DFT results

We ran HSE on the neutral point defect V_C (site 2 of 2) in AlRuTi6C4 in P-6m2, No. 187 (48 atoms/cell) and found that its density of states within about 0.4 eV of the Fermi level is 0.316 states/eV per atom. When Ni8Pt2Fe in C2/m, No. 12 is calculated with GGA-PBEsol, the density of states within about 0.4 eV of the Fermi level is 1.229 states/eV per atom, the spin polarisation near the Fermi level is -47.24 %, the shear modulus (Hill average) is 98.91 GPa, the Young's modulus (Hill average) is 260.2 GPa, the largest spin moment on one atom is 2.859 μB and the Poisson's ratio (Hill average) is 0.316. When the point defect Cu_Ir in ZnIrMg4 in I4/mcm, No. 140 (substituted fraction x = 1/8) is calculated with r²SCAN, the density of states within about 0.4 eV of the Fermi level is 0.379 states/eV per atom. We ran r2SCAN-L on the neutral point defect V_Ti (site 3 of 3) in Fe4Ti3Zr in P4/mmm, No. 123 (32 atoms/cell) (remark: doubtful) and found that its density of states within about 0.4 eV of the Fermi level is 0.527 states/eV per atom. We ran TM on the neutral point defect Zr_i in dizirconium carbide in P-3m1, No. 164 (27 atoms/cell) and found that its density of states within about 0.4 eV of the Fermi level is 0.852 states/eV per atom. We ran GGA-PBEsol on the neutral point defect C_i in CuMgCa in P4/nmm, No. 129 (48 atoms/cell) and found that its density of states within about 0.4 eV of the Fermi level is 0.583 states/eV per atom. We ran GGA-PBEsol on the point defect Mn_Cu in CuNiSc in I4mm, No. 107 (substituted fraction x = 1/9) and found that its density of states within about 0.4 eV of the Fermi level is 0.694 states/eV per atom, its spin polarisation near the Fermi level is -4.54 %, its net spin moment of the cell is 4.383 μB and its largest spin moment on one atom is 3.486 μB. When Ta substituting for Mo (site 1 of 2) in Mo2RhCo5 in Amm2 (1 in 8) is calculated with GGA-PBEsol (remark: doubtful: the average over energy may be far from the value at the Fermi level itself, and can even change the other way), the density of states within about 0.4 eV of the Fermi level is 0.880 states/eV per atom and the spin polarisation near the Fermi level is -1.93 %. When the point defect Ga_Si in PtRuCaSi2 in I-4m2, No. 119 (substituted fraction x = 1/10) is calculated with HSE, the density of states within about 0.4 eV of the Fermi level is 0.269 states/eV per atom. We ran r2SCAN-L on the point defect As_Ge in tungsten digermanide in I4/mmm, No. 139 (substituted fraction x = 1/18) and found that its density of states within about 0.4 eV of the Fermi level is 0.263 states/eV per atom. We ran r2SCAN+rVV10 on Ti3WZrC5 in R3m, No. 160 and found that its density of states within about 0.4 eV of the Fermi level is 0.242 states/eV per atom. When Si substituting for Cu in CaCuO2 in P4/mmm (1 in 8) is calculated with HSE, the density of states within about 0.4 eV of the Fermi level is 0.158 states/eV per atom.